DFT results

Within r²SCAN, a freestanding [2-1-10]-oriented nanowire, 0.58 nm in diameter, of Pt2Al3 intermetallic in P-3m1 (7 atoms per unit cell, composition Al4Pt3, T = 300 K, transport along the wire axis) (remark: not checked against measurements; magnetic here, unlike the bulk, perhaps spuriously; functionals differ widely on its moments; another spin state competes) is found to have a G_ball of 4.36 G₀, a ballistic conductance per unit cross-sectional area of 1.27 ×10¹⁵ S/m², a ballistic conductance per unit area normalised by its bulk value of 2.63, a conductivity relative to bulk at the same constant relaxation time of 2.19 and a percentage of ballistic conductance carried by majority-spin electrons of 46 %. A free-standing 0.95 nm diameter [2-1-10] nanowire of Al3Ir in P63/mmc (20 atoms per repeat, as Al15Ir5, 300 K, current along the wire) was studied in RPBE on rescaled r2SCAN geometries (remark: not checked against measurements), where its G_ball (ΔE_F = -0.2 eV) equals 3.63 G₀, its G_ball (ΔE_F = -0.1 eV) equals 4.36 G₀, its G_ball (ΔE_F = +0.1 eV) equals 2.79 G₀ and its G_ball (ΔE_F = +0.2 eV) equals 3.06 G₀.